DFT results

We ran SevenNet-0 (machine-learned potential) on neutral Hf_{Pt} in Hf2Co2Pt2ZnAl in P-4m2 (32-atom supercell, elemental reference states) and found that its formation energy E_f is 1.94 eV.
We ran HISS on the (100) surface of Ba2PbF6 in Immm (6.4 Å slab) and found that its E_vac − E_VBM is 7.20 eV.
We ran PET-OMat-S (machine-learned potential) on Cu4Ni in I4/m and found that its mean atomic volume is 11.5 Å^3/atom.
When neutral Sc_{Y} (site 2 of 2) in Y2Sc4O9 in Cm (30-atom supercell, elemental reference states) is calculated with SevenNet-0 (machine-learned potential), the formation energy E_f is 0.03 eV.
We ran hybrid DFT (HSE06) on Sn_{Nb} in KNaEuNbO5 in P4/nmm (1 of 4 replaced) (remark: doubtful: it includes the strain energy of another functional's geometry) and found that its substitution energy E_sub is 8.04 eV.
We ran DFT-PBEsol on Ge_{Al} in HfCu2Al in P6_3/mmc (1 of 8 replaced) and found that its substitution energy E_sub is 0.11 eV.
We ran DFT (r2SCAN) on Fe_{Ti} in MgAgAs-type TiPtGe (1 of 8 replaced) and found that its total magnetic moment per cell is 4 μ_B and its largest on-site spin moment is 3.539 μ_B.
When a neutral In vacancy in Ti5InGa2 in I4/mcm (32-atom cell) is calculated with DFT-PBEsol, the density of states N(E) averaged over approximately E_F ± 0.4 eV is 1.123 states/eV per atom.